Calculations on a sheet of In3AlGa2S6 with DFT-PBEsol (remark: doubtful: the cell and its end members may not have kept one structure) yield a mixing enthalpy ΔH_mix with respect to InGaS2 and InAlS2 in the same 2D structure of -2.585 meV atom⁻¹.